Computed values

- Ta replacing one Si atom at a depth of 0.6 Å in Ni-terminated δ-Ni2Si(100), axes b < a < c: rev-vdW-DF2 Δz of Ta from the topmost clean-surface atoms (positive outward) -1.07 Å, shift of Ta from its lattice site 0.47 Å, Ta–Ni nearest-neighbour distance 2.42 Å, atoms-in-molecules (AIM) charge of tantalum 1.11 e, Δr_max (host atoms) 0.20 Å
- V_O near the a-HfO2/a-Al2O3 interface, 0.1 Å into the amorphous Al2O3 from interface 1, total charge +2, reaction: H in the O vacancy + H on a nearby anion → the vacancy + H2: DFT (r2SCAN) (remark: one path at one site in one model; not checked against measurements) barrier for the forward reaction 0.31 eV, activation energy for the reverse reaction, E_a,r 1.30 eV, energy of reaction (final minus initial state) -1.00 eV
- amorphous gallium-zinc oxide (2:1 Ga:Zn), O atom (bonded to 3 Ga; 3.99 Å from the defect) at interstitial H (charge -1; as H on metal; nearest metals Ga at 1.6 Å, Ga at 2.1 Å, Ga at 2.9 Å, Zn at 3.1 Å and Zn at 3.2 Å): DFT (r2SCAN) (remark: not checked against measurements; a learned potential made the glass; usually not the lowest form at this charge; includes a lasting rearrangement of the glass; without the cell's charged background, about 0.2 eV higher per unit of positive charge; with the core hole its sign may differ) initial-state O 1s binding energy relative to the average for oxygen in the defect-free film 0.09 eV, initial-state O 1s core-level binding energy shift relative to the same atom in the defect-free structure -0.21 eV
- one Ca atom on a perfect, vacancy-free 1H-WS2 ML sheet (freestanding): r2SCAN+rVV10 (remark: not checked against measurements; assumes that the spin changes freely) penetration barrier through the sheet from the landing site 7.34 eV